{"formula": "CH2CHCH adsorbed on Si-terminated IrSi(011) (axes b < a < c)", "xc": "rev-vdW-DF2", "shortest bond from adsorbate C to surface Si [Å]": 1.86, "shortest bond from adsorbate C to surface Ir [Å]": 2.26, "C-H bond length within the adsorbate [Å]": 1.10, "longest C-C bond length within the adsorbate [Å]": 1.51}
{"formula": "InGaZnO4 with an amorphous structure", "case": "O atom (bonded to 3 In and 1 Zn; 2.57 Å from the defect) at interstitial H (charge -1; as H on metal; nearest metals Ga at 1.6 Å, Zn at 1.8 Å, Ga at 2.9 Å, In at 3.0 Å and Ga at 3.2 Å)", "xc": "r²SCAN", "remark": "not checked against measurements; a learned potential made the glass; usually not the lowest form at this charge; without the cell's charged background, about 0.2 eV higher per unit of positive charge; with the core hole its sign may differ", "initial-state O 1s binding-energy shift (relative to its element's mean in the defect-free film) [eV]": -0.05, "initial-state O 1s binding-energy shift (relative to the same atom without the defect) [eV]": -0.11}
{"formula": "In2O3 with an amorphous structure", "case": "O atom (bonded to 4 In; 2.71 Å from the defect) at an O vacancy holding two H (charge 0; as two H on metals; the missing O was bonded to 4 In; nearest metals In at 1.8 Å, In at 2.4 Å, In at 2.5 Å, In at 3.1 Å and In at 3.7 Å)", "xc": "r²SCAN", "remark": "not checked against measurements; a learned potential made the glass; with the core hole its sign may differ", "initial-state O 1s binding-energy shift (relative to its element's mean in the defect-free film) [eV]": 0.46, "initial-state O 1s binding-energy shift (relative to the same atom without the defect) [eV]": -0.07}
{"formula": "the reaction CH3N(CH3)CH2CH(CH2)O* → CH3N(CH3)CH2CHCH2* + O* on Al-terminated θ-CuAl2(001)", "xc": "harmonic transition-state theory on rev-vdW-DF2", "remark": "this method missed its lab check on barriers", "log10 of the backward rate constant in s⁻¹ (300 °C, per site at unit coverages)": 0.1}
{"formula": "monoclinic YAl3N4", "sg": "Cm", "case": "interstitial B, alloy with an ordered atomic arrangement", "xc": "r²SCAN", "remark": "the spin is unsure; a lower state may be missing", "unpaired electrons (charge +1)": 0.0, "unpaired electrons (charge 0)": 1, "unpaired electrons (charge -1)": 0.0, "unpaired electrons (charge -2)": 1, "local moment on the B atom (charge 0, in its PAW sphere) [μB]": 0.16, "local moment on the B atom (charge -2, in its PAW sphere) [μB]": 0.14}
{"formula": "amorphous HfO2 surface with an F coverage of 6.7 nm⁻²", "case": "reaction Hf(acac)4* → Hf vacancy + Hf(acac)4(g) at a top Hf atom (originally bonded to 5 F and 1 O), 1.19 nm² surface cell", "xc": "rev-vdW-DF2//r2SCAN+rVV10", "remark": "not checked against measurements; a state may be metastable; crowded by its periodic images; one patch of a glass that a learned potential made; the surface is metastable, as it has a lower form", "desorption energy of the etch product [eV]": 3.64}
{"formula": "hexagonal Ti5Si3", "sg": "P63/mcm", "case": "C replacing Si", "xc": "RPBE + defect scattering theory", "remark": "not checked against measurements; only the initial slope, as a whole at.% may add far less", "residual resistivity in the dilute limit (averaged over directions) [μΩ cm per at.%]": 18.3}
{"formula": "hexagonal AlN", "sg": "P63mc", "case": "B4 structure, compression ∥ [2-1-10], uniaxial stress state", "xc": "PBEsol", "remark": "past the first instability in r2SCAN", "true compressive stress (at 16% compressive strain) [GPa]": 81.6, "true compressive stress (at 18% compressive strain) [GPa]": 98.0, "true compressive stress (at 20% compressive strain) [GPa]": 118.4, "true compressive stress (at 22% compressive strain) [GPa]": 141.5, "true compressive stress (at 24% compressive strain) [GPa]": 168.6, "true compressive stress (at 26% compressive strain) [GPa]": 198.0}